{"formula": "Sc2ZnGa", "case": "(110)-oriented film, ca. 9 Å thick", "xc": "HSE06", "WF [eV]": 3.93}
{"formula": "monoclinic Hf2S3Se", "sg": "#6", "case": "two-dimensional structure, 2-layer slab", "xc": "rVV10", "CBM depth below vacuum [eV]": 5.25}
{"formula": "tetragonal Sr2Rh4ZnSn3", "sg": "#115", "case": "neutral Zn_Sn (4-fold site), 30-atom host supercell", "xc": "HSE06", "D(E) averaged from about 0.4 eV below to about 0.4 eV above EF [states/eV per atom]": 0.338}
{"formula": "tetragonal MgAg2Sn", "sg": "#123", "case": "Pb_Sn, 1 of 8 replaced", "xc": "vdW-DF", "D(E) averaged from about 0.4 eV below to about 0.4 eV above EF [states/eV per atom]": 0.304}
{"formula": "monoclinic HfZr2TiSe8", "sg": "#12", "xc": "LDA", "remark": "doubtful: it includes the strain energy of another functional's geometry", "formation energy referenced to the R-3m phases of Hf3TiSe8 and Zr3TiSe8 [meV per atom]": 0.027}
{"formula": "tetragonal Mg5S4Se", "sg": "#139", "xc": "r²SCAN", "a-axis lattice constant [Å]": 3.722, "unit cell dimension c [Å]": 26.28}
{"formula": "(10-10) trigonal Mo2PtC surface", "sg": "#164", "case": "10.0-Å-thick slab", "xc": "r²SCAN", "calculated band gap Eg [eV]": 0.00}
{"formula": "Y3Pd8Au", "sg": "Cm", "case": "Ag substituting for Pd (site 4 of 4), 1 in 24", "xc": "AM05", "remark": "doubtful: it includes the strain energy of another functional's geometry", "substitution energy [eV]": 0.62}
{"formula": "tetragonal Ca2PtNiN", "sg": "#123", "case": "neutral Ca_Pt, 30-atom host supercell", "xc": "r²SCAN", "D(E) averaged from about 0.4 eV below to about 0.4 eV above EF [states/eV per atom]": 0.441}
{"formula": "tetragonal VPt12Au3", "sg": "#123", "case": "neutral v_Pt (site 2 of 5), 32 atoms per supercell, pure elements as reference", "xc": "r2SCAN+SOC", "remark": "doubtful: it includes the strain energy of another functional's geometry", "defect formation enthalpy ΔHf [eV]": 0.67}
{"formula": "tetragonal Ni2ZrGe2", "sg": "#139", "case": "Al_Ge, 1 of 10 replaced", "xc": "r²SCAN", "a-axis lattice constant [Å]": 3.840, "unit cell dimension c [Å]": 9.943, "⟨d⟩ from the doped site to its 5 NNs [Å]": 2.324, "relative change in volume per atom [%]": 0.107}
{"formula": "scheelite-type BaMoO4", "sg": "I41/a", "case": "Cd substituting for Mo, 1 in 4", "xc": "MVS", "remark": "doubtful", "calculated largest eigenvalue gap in the neighborhood of the Fermi level [eV]": 2.653, "lab value": "undoped BaMoO4 (scheelite, I41/a): optical gap = 4.3 eV (powder, solid-state synthesis at 900 C, crystallite size 154 nm, UV-Vis absorption)"}